Simulation summary

r2SCAN shifted to the HSE06 gap gives Fe2Si3 (P-4c2) a static index of refraction (electronic only) of 4.32, a high-frequency dielectric constant of 18.7, an index of refraction n for 589 nm light of 5.64, a zero-frequency electronic birefringence Δn(0) of 0.259, an optical birefringence at 589 nm of 0.836 and a direct-transition absorption onset at α = 1 × 10⁴ cm⁻¹ of 1.50 eV.

r²SCAN gives orthorhombic AuGa$_4$Sr (Cmcm, #63) an ε′(633 nm) of -15 and an imaginary part of the dielectric function at 633 nm of 27.

r²SCAN gives monoclinic ClO$_4$RbSZn (P2$_1$/c, #14) a m*$_{DOS}$ (electrons) of 0.52 m_e, an effective density of states in the conduction band at 300 K of 9.5e+18 per cm³, a CB1–CB2 separation of 1.31 eV, an effective hole mass of 24 m_e, a density of states effective mass of holes of 21 m_e and a valence band effective density of states N$_v$ at 300 K of 2.4e+21 per cm³.

r²SCAN gives monoclinic C$_6$CoK$_2$N$_6$Na (P2$_1$/c, #14) a mean K Bader volume of 21.9 Å3, a mean Na Bader volume of 8.8 Å3, a mean Co Bader volume of 7.7 Å3, a mean C Bader volume of 10.6 Å3 and a mean N Bader volume of 23.6 Å3.